Task: estimate the PBEsol+D3(BJ) result for the (100) surface of SrCa2Zn2 [Cmmm] (6.6 Å film).
Answer: theoretical energy gap 0.00 eV